According to PET-OMAD-S (machine-learned potential), Y2InGaSe [Cm] has a mean atomic volume of 23.2 Å^3/atom. At the LAK level, Mg6AlSn [P4/mmm] shows a mean atomic volume of 21.4 Å^3/atom. According to DFT-PBEsol, Ge2SSe3 [C2] has a mean atomic volume of 26.1 Å^3/atom. At the vdW-DF2 level, PbZnSnS3 [P3m1] (remark: doubtful: it relaxed to a cell whose proportions differ from the given one's by over 8%) shows a mean atomic volume of 27.9 Å^3/atom. According to r2SCAN+D3(BJ), WRe2S5Te [Cm] has a mean atomic volume of 19.4 Å^3/atom. At the DFT-PBEsol level, RbInSe [Cmcm] shows a mean atomic volume of 32.9 Å^3/atom. At the DFT-PBEsol level, Nb3Ru4Cu [I4/mmm] (biaxially strained by -1.2% in the (001) plane) shows a mean atomic volume of 14.6 Å^3/atom. At the DFT-r2SCAN level, ordered Si0.5Ge0.5 [P-6m2] (biaxially strained by +0.5% in the (0001) plane) shows a mean atomic volume of 21.5 Å^3/atom. According to HSE12s, MnFe2Ni [I4/mmm] (biaxially strained by +1% in the (001) plane) (remark: doubtful) has a mean atomic volume of 13.8 Å^3/atom. At the DFT (LDA) level, Ca2MgPd2 [Immm] (biaxially strained by +2.4% in the (001) plane) shows a mean atomic volume of 21.6 Å^3/atom. At the r2SCAN+D3(BJ) level, Cs5H4F [R-3m] shows a mean atomic volume of 30.4 Å^3/atom. According to r2SCAN+SOC, MoRu3Si4 [R3] has a mean atomic volume of 13.3 Å^3/atom. At the DFT-r2SCAN level, RuLiO3 [Pmmm] shows a mean atomic volume of 11.3 Å^3/atom. At the OFR2 level, ScRuRh2B [P4/mmm] shows a mean atomic volume of 13.6 Å^3/atom. According to DFT-PBEsol, ordered Mg0.4Zn0.6O [I-4m2] (P = 6 GPa) has a mean atomic volume of 11.4 Å^3/atom. According to DFT-HSE06, FeRh2In [P4/mmm] (-1.5% [100] uniaxial strain) has a mean atomic volume of 14.9 Å^3/atom. At the DFT-HSE06 level, InSnSb [P3m1] shows a mean atomic volume of 29.3 Å^3/atom. At the HSE06+D3 level, SiH3Br [Cmc21] (P = 4 GPa) shows a mean atomic volume of 13.7 Å^3/atom. At the SevenNet-0 (machine-learned potential) level, Zr4InC2Se [P-6m2] shows a mean atomic volume of 17.7 Å^3/atom. According to N12, AuInPd2 [P4/mmm] has a mean atomic volume of 16.6 Å^3/atom. At the DFT-PBEsol level, ordered ScZn0.75Mg0.25 [R-3m] shows a mean atomic volume of 18.9 Å^3/atom. At the DFT-r2SCAN level, Hf2VRu [P4/mmm] (remark: not the ground state) shows a mean atomic volume of 17.7 Å^3/atom. According to AM05, Ca4MgAg [P4/mmm] has a mean atomic volume of 32.0 Å^3/atom. According to r2SCAN+D3(BJ), SrPdO3 [P63mc] has a mean atomic volume of 13.7 Å^3/atom.